[ωB97M-V//r²SCAN+rVV10] uncovered amorphous Al₂O₃ surface, reaction Al* + WF6(g) → [1 W in Al's place, with 3 F adsorbed]* + AlF3(g) at a top Al atom (originally bonded to 3 O), 1.11 nm² cell (remark: not checked against measurements; one patch of a glass that a learned potential made): energy of reaction for the conversion = -3.17 eV
[rev-vdW-DF2//r²SCAN+rVV10] bare amorphous HfO2, reaction Hf* + 2 Ga(CH3)3(g) → [2 Ga in Hf's place, with 2 CH3 adsorbed]* + Hf(CH3)4(g) at a top Hf atom (originally bonded to 5 O), 1.19 nm² cell (remark: not checked against measurements; one patch of a glass that a learned potential made; the new atom lies far from the old one's site): energy of reaction for the conversion = 2.08 eV
[HSE06-D3(BJ)//r²SCAN+rVV10] bare β-Ga2O3(010), reaction Ga* + BF3(g) → [1 B in Ga's place]* + GaF3(g) at a top Ga atom (originally bonded to 3 O), 1.37 nm² cell (remark: not checked against measurements; the surface is metastable, as it has a lower form): energy of reaction for the conversion = 0.76 eV
[rev-vdW-DF2//r²SCAN+rVV10] adsorbate-free rutile-type TiO₂(110), reaction Ti* + 2 Al(CH3)3(g) → [2 Al in Ti's place, with 2 CH3 adsorbed]* + Ti(CH3)4(g) at a top Ti atom (originally bonded to 5 O), 1.15 nm² cell (remark: not checked against measurements; a state may be metastable; sensitive to the slab's thickness; the new atom lies far from the old one's site): energy of reaction for the conversion = -1.37 eV
[HSE06-D3(BJ)//r²SCAN+rVV10] adsorbate-free rutile-type SnO₂(110), reaction Sn* + SiF4(g) → [1 Si in Sn's place]* + SnF4(g) at a top Sn atom (originally bonded to 5 O), 1.29 nm² cell (remark: not checked against measurements; sensitive to the slab's thickness): energy of reaction for the conversion = 3.34 eV